DFT results

At the r2SCAN level, Sr4Tl2N (I41/amd) shows an atomic volume of 30.0 Å3/atom.